When monoclinic ordered Ge$_{0.3125}$Si$_{0.6875}$ (Pm) (+1% biaxial strain in the (001) plane, other dimensions held) is calculated with PBE+rVV10L, the electron effective mass m* is 0.27 m₀. We ran rev-vdW-DF2 on orthorhombic ordered W$_{0.25}$Mo$_{0.75}$Te$_{2}$ (Imm2) (-1% biaxial strain in the (010) plane) (remark: doubtful) and found that its electron effective mass m* is 0.45 m₀.